First-principles data

Crystal & Symmetry & Method & Volume-normalized absorption cross section of a small nanosphere in water (400–700 nm) [μm²/μm³] & Volume-normalized absorption cross section of a small nanosphere in water (700–1350 nm) [μm²/μm³] \\
\hline
CrPt2Rh & P4/mmm & r²SCAN & 8.8 & 3.6 \\
ScMg5Pt6 & Cmmm & r²SCAN & 19 & 3.9 \\
ScCo2Ga & Fm-3m & r²SCAN & 14 & 6.3 \\
AlMg2Pt4Si3 & P-4m2 & r²SCAN & 21 & 5.4 \\
Ti3TaN4 & Pm-3m & r²SCAN & 50 & 0.97 \\
Al9Cu3Mg & C2/m & r²SCAN & 5.5 & 1.7 \\
Bi2LaMg & P4/nmm & r2SCAN+rVV10 & 11 & 7.6 \\
BIr2 & Fdd2 & r²SCAN & 13 & 4.2 \\